crystal, case, method, remark, result
Si-N bond scission by aqueous H₂SO₄ in Si(NHSiH₃)₃-NH₂ (a model cluster for Si3N4), "with 3 extra water molecules treated explicitly, 1 mol L⁻¹ preassembled etchant, via an associative pathway", LC-ωPBE-D3(BJ)/SMD//B3LYP-D4, "this method missed its lab check; in ωB97M-V/SMD it lies below a neighboring minimum, so is no barrier from that side", "Gibbs energy of activation for TS1 measured from the separated reactants (Si-O formation and H transfer, 25 °C) -10.7 kJ/mol"
the aqueous oxidation of the Si-Si bond of Si(AsH2)(SiH3)(OH)-SiH3 (a cluster model of silicon with arsenic) by H2O2, "3 further explicit waters, etchant at 1 mol/L, multistep oxidation", PBE0-D3(BJ)/SMD//B3LYP-D4, "this method missed its lab check; in ωB97M-V/SMD it lies below a neighboring minimum, so is no barrier from that side", "Gibbs energy of activation for TS1 measured from the separated reactants (Si-O formation and H transfer, 25 °C) 65.8 kJ/mol"
aqueous cleavage of the P-O bond of [PH(O)2-OCH2CH3]⁻ by OH⁻, "associative attack at 1 molar etchant, with 3 more water molecules included explicitly", LC-ωPBE-D3(BJ)/SMD//B3LYP-D4, "this method missed its lab check; in ωB97M-V/SMD it lies below a neighboring minimum, so is no barrier from that side; continuum solvation is poor at so high a charge", "ΔG‡(TS1) vs. separated reactants (P–O formation, 25 °C) 122.5 kJ/mol; Gibbs free energy of TS2 (P–O bond cleavage with H transfer) relative to the separated reactants at 25 °C 121.8 kJ/mol"
F⁻-induced Ge–O bond scission of GeH₃-OH in water, "associative attack at 1 molar etchant, with 3 more water molecules included explicitly", LC-ωPBE-D3(BJ)/SMD//B3LYP-D4, "this method missed its lab check; no saddle was found, so a constrained structure stands in for it", "ΔG‡(TS1) vs. separated reactants (Ge–F formation, 25 °C) 50.0 kJ/mol; Gibbs free energy of TS2 (Ge–O bond cleavage with H transfer) relative to the separated reactants at 25 °C 87.5 kJ/mol"